Calculated properties

With TPSS, we obtain for Al2PAs (F-43m) (remark: doubtful: it includes the strain energy of another functional's geometry) a relative energy E_rel (reference: R3m ordering) of -0.009 meV atom⁻¹.

Calculations on Al3GaAs3Sb (Ima2) with DFT (PBEsol) yield a relative energy E_rel (reference: R3m ordering) of 2.715 meV atom⁻¹ and a hole effective mass (harmonic mean over directions) of 0.182 m0.

Calculations on Ga2PSb (P-4m2) with DFT-LDA (remark: doubtful: it includes the strain energy of another functional's geometry) yield a relative energy E_rel (reference: R3m ordering) of -12.60 meV atom⁻¹.

Calculations on GaB3SbAs3 (Ima2) with HSE06 hybrid DFT (remark: doubtful: it includes the strain energy of another functional's geometry) yield a relative energy E_rel (reference: R3m ordering) of 9.293 meV atom⁻¹.

Calculations on Zn2SSe (F-43m) with optB88-vdW yield a relative energy E_rel (reference: R3m ordering) of 0.170 meV atom⁻¹.

Calculations on Al2CO (aluminium monoxycarbide) (P-4m2) with HSEsol (remark: doubtful: it includes the strain energy of another functional's geometry) yield a relative energy E_rel (reference: R3m ordering) of -189.6 meV atom⁻¹.

With PET-MAD-S 1.6+D3(BJ) (machine-learned potential), we obtain for Cd2SeTe (F-43m) a relative energy E_rel (reference: R3m ordering) of 0.270 meV atom⁻¹.

With DFT (PBEsol), we obtain for CuAu-ordered GaInSb2 a relative energy E_rel (reference: R3m ordering) of -6.073 meV atom⁻¹.

With HSE06 hybrid DFT, we obtain for Cd3HgSTe3 (Imm2) (remark: doubtful: it includes the strain energy of another functional's geometry) a relative energy E_rel (reference: R3m ordering) of -0.045 meV atom⁻¹.

Calculations on Ge4SeS3 (Cm) with r2SCAN+rVV10 (remark: doubtful: it includes the strain energy of another functional's geometry) yield a relative energy E_rel (reference: R3m ordering) of -0.893 meV atom⁻¹.

Calculations on AlGaAs2 (F-43m) with DFT-LDA (remark: doubtful: it includes the strain energy of another functional's geometry) yield a relative energy E_rel (reference: R3m ordering) of 0.021 meV atom⁻¹.

With PBE0, we obtain for TiSiC2 (Cm) (Pm order with 50% unlike pairs) (remark: doubtful: it includes the strain energy of another functional's geometry) a relative energy E_rel (reference: R3m ordering) of -0.010 meV atom⁻¹.

With PET-OMat-S (machine-learned potential), we obtain for Ga2PAs (F-43m) a relative energy E_rel (reference: R3m ordering) of 0.070 meV atom⁻¹.

Calculations on LiGaSe2 (lithium gallium diselenide) (Ima2) with PBEsol+D3(BJ) (remark: doubtful: it includes the strain energy of another functional's geometry) yield a relative energy E_rel (reference: R3m ordering) of -38.72 meV atom⁻¹.

With optB88-vdW, we obtain for In2PAs (Ima2) a relative energy E_rel (reference: R3m ordering) of -0.612 meV atom⁻¹.

Calculations on AlGaLi2Ge2 (P-4m2) with PET-OMat-S (machine-learned potential) yield a relative energy E_rel (reference: R3m ordering) of 1.224 meV atom⁻¹.

Calculations on Bi3Sb5 (Cm) (ordering with Cm symmetry, 42% of pairs unlike) with SevenNet-l3i5 (machine-learned potential) yield a relative energy E_rel (reference: R3m ordering) of 7.551 meV atom⁻¹.

Calculations on CuAu-ordered Ga2AsSb (ordering with Pm symmetry, 67% of pairs unlike) with revPBE+D3(BJ) (remark: doubtful: it includes the strain energy of another functional's geometry) yield a relative energy E_rel (reference: R3m ordering) of -4.679 meV atom⁻¹.

With DFT (PBE), we obtain for GaInN2 (P-4m2) a relative energy E_rel (reference: R3m ordering) of -25.92 meV atom⁻¹.

With DFT (PBE), we obtain for NbHfCN (P21/m) (remark: doubtful: it includes the strain energy of another functional's geometry) a relative energy E_rel (reference: R3m ordering) of -7.446 meV atom⁻¹.

Calculations on Sc4Y3N7 (R-3m) (ordering with R-3m symmetry, 43% of pairs unlike) with HSEsol (remark: doubtful: it includes the strain energy of another functional's geometry) yield a relative energy E_rel (reference: R3m ordering) of -1.526 meV atom⁻¹.

With PW91, we obtain for SnCs4TeS3 (Cm) (ordering with Cm symmetry, 50% of pairs unlike) (remark: doubtful: it includes the strain energy of another functional's geometry) a relative energy E_rel (reference: R3m ordering) of 0.046 meV atom⁻¹.